Computed values

r²SCAN+rVV10 predicts that a surface O atom (bonded to 2 Al, and to W of the adsorbate; 0.6 Å above the adsorbate-free surface's top heavy atom) beside intact adsorbed WF6 on clean α-Al$_{2}$O$_{3}$(0001) surface (coverage 0.73 per nm²) (remark: partly dissociated, with a bond stretched by over 18%; at best metastable, as a reacted form is lower; a bond of the surface opens) has a min. O-Al bond distance of 1.89 Å, a max. O-Al bond distance of 2.17 Å and a distance from surface O to the bonded W atom of the adsorbate of 1.86 Å.